{"compound": "NiCo3Pd2Ir2Si4", "space_group": "Fmm2", "method": "r²SCAN", "average distance from Co to its 8 nearest neighbors [angstrom]": 2.382}
{"compound": "TiWCo4Ru2Al4", "space_group": "Pmm2", "method": "r²SCAN", "average distance from Co to its 8 nearest neighbors [angstrom]": 2.539}